[r2SCAN on HSE06 geometries] diamond cubic Si (Fd-3m), S on Si's site next to interstitial H, charge 0, spin 1/2, about C3v symmetry, nucleus: Si with 1 H at 1.52 Å and 3 Si at 2.33 Å, 4.53 Å from the atom with the most spin (remark: the cell is far too small for this state; the isotropic part lacks core polarization): A_iso(²⁹Si) = -32.3 MHz, silicon-29 dipolar hyperfine coupling constant (A∥ − A_iso)/2 = -0.20 MHz
[DD-PBE0 on HSE06 geometries] 4H-SiC, Mg_Si–F_i pair, 4H polytype, charge +1, spin 1, on the quasi-cubic site of Si, about Cs symmetry, nucleus: Si with 4 C at 1.85 to 1.95 Å and 1 Mg at 2.58 Å, 1.87 Å from the atom with the most spin, mean of 2 alike (remark: the isotropic part lacks core polarization): A_iso(²⁹Si) = 12.2 MHz, silicon-29 dipolar hyperfine coupling constant (A∥ − A_iso)/2 = -0.54 MHz